With r²SCAN, we obtain for hexagonal Mo2AsP in No. 187 (at the lattice parameters of Ta2AsP) a mean density of states in a window of roughly ±0.2 eV centred on EF of 0.465 states/eV per atom, a mean Fermi velocity ⟨vF⟩ of 5.354 10⁵ m/s, an unscreened plasma energy averaged over polarisation directions of 4.891 eV, a basal-plane Drude plasma energy ħω_p of 4.495 eV, an intraband plasma energy for polarisation parallel to the c axis of 5.599 eV and a (ρλ)_avg over directions of 12.28 10⁻¹⁶ Ω m².

Calculations on alpha-Sn in Fd-3m (+1% uniaxial strain along [111]) with revPBE+SOC yield a mean density of states in a window of roughly ±0.2 eV centred on EF of 0.064 states/eV per atom.

Calculations on fluorite-type AuGa2 ((001) plane strained biaxially by +3%) with r²SCAN yield a mean density of states in a window of roughly ±0.2 eV centred on EF of 0.300 states/eV per atom, a mean Fermi velocity ⟨vF⟩ of 11.43 10⁵ m/s and an average of the two in-plane principal stresses (tension taken as positive) of 2.123 GPa.

With LDA, we obtain for trigonal Au2SnIn in No. 156 (remark: doubtful) a mean density of states in a window of roughly ±0.2 eV centred on EF of 0.364 states/eV per atom.